Q: What does r²SCAN give for orthorhombic PbSnHg$_{2}$Cu$_{4}$Se$_{8}$ (#44)?
A: The density is 6.617 g/cm³, the mean distance to the nearest neighbour is 2.467 Å, the lattice constant a is 8.293 Å, the lattice constant b is 8.427 Å, the lattice constant c is 11.59 Å and the mean distance from Sn to its 4 nearest neighbours is 2.632 Å.

Q: What does r²SCAN give for cubic GaCrTa$_{6}$ (#200)?
A: The density is 14.69 g/cm³, the mean distance to the nearest neighbour is 2.622 Å, the lattice constant a is 5.149 Å and the mean distance from Ta to its 14 nearest neighbours is 2.992 Å.